DFT results

When α-cristobalite silicon(IV) oxide is calculated with DFT-LDA, the ΔE (vs. C2221 phase) is -0.77 meV/atom.